Q: What does SevenNet-l3i5 (machine-learned potential) give for Au3Cu in P4/mmm (remark: without LO-TO splitting)?
A: The highest phonon wavenumber at q = 0 (without LO–TO splitting) is 181 cm-1.

Task: estimate the PET-MAD-S 1.6 (machine-learned potential) result for CdHg$_4$S$_3$Te$_2$ in R3m (in the unit cell of MgHg$_4$S$_3$Te$_2$) (remark: without LO-TO splitting).
Answer: highest phonon wavenumber at q = 0 (without LO–TO splitting) 272 cm-1

Q: What does HSE06+D3(BJ) give for SnPt$_2$S$_4$Se$_2$ in P3m1 (uniaxial [1$\bar{1}$00] strain of +1.5%) (remark: without LO-TO splitting)?
A: The highest phonon wavenumber at q = 0 (without LO–TO splitting) is 353 cm-1.

Task: estimate the DFT (PBEsol) result for SrMgNI in P$\bar{3}$m1 (remark: without LO-TO splitting).
Answer: highest phonon wavenumber at q = 0 (without LO–TO splitting) 462 cm-1